Task: estimate the r2SCAN result for Ag7In2Ga2 in C2/m.
Answer: unscreened free-carrier plasma energy ħω_p 5.69 eV, unscreened plasma energy (minimum over polarisation directions) 5.29 eV, first (lowest) plasmon energy 9.83 eV, −ε1/ε2 at 633 nm 1.0, solar absorptance at zero transmittance 23 % and visible light transmission (VLT) through a 10 nm film 20 %